Simulation summary

## Sc2YN3 in Immm
r2SCAN results
m_h* (harmonic average over directions): 0.365 m_0

## ScB5P6 in Amm2
PET-MAD-S 1.6 (machine-learned potential) results
remark: doubtful: it includes the strain energy of another functional's geometry
ΔE_f: 0.12 eV/atom